First-principles data

ωB97X-D3(BJ) run on pre-reaction complex of the gas-phase silylation RuF5 + Si2Cl6 → Ru(SiCl3)F4 + SiCl3F, spin-3/2 state finished: scissile Ru–F bond distance = 1.86 angstrom, Mayer bond order of the Ru–F bond broken in the reaction = 0.74, Si···Si separation for the bond broken by the reaction = 2.33 angstrom, Mayer bond index of the scissile Si–Si bond = 0.89, Ru–Si distance (bond formed in the reaction) = 3.67 angstrom, Mayer bond index of the Ru-Si bond that the reaction creates = 0.00
ωB97X-D3(BJ) run on product complex for the gas-phase protonolysis reaction RuF5 + H2O2 → Ru(OOH)F4 + HF, spin-3/2 state finished: scissile Ru–F bond distance = 2.19 angstrom, Mayer bond order of the Ru–F bond broken in the reaction = 0.32, scissile H–O bond distance = 3.95 angstrom, Mayer bond order of the H–O bond broken in the reaction = 0.00, Ru–O distance (bond formed in the reaction) = 2.05 angstrom, Mayer bond index of the Ru-O bond that the reaction creates = 0.63
ωB97X-V run on product complex of the vapor-phase ligand redistribution RuF5 + Al(C2H5)3 → Ru(C2H5)F4 + Al(C2H5)2F, spin-3/2 state finished: scissile Ru–F bond distance = 3.80 angstrom, Mayer bond order of the Ru–F bond broken in the reaction = 0.00, scissile Al–C bond distance = 3.60 angstrom, Mayer bond order of the Al–C bond broken in the reaction = 0.00, Ru–C distance (bond formed in the reaction) = 2.03 angstrom, Mayer bond index of the Ru-C bond that the reaction creates = 1.05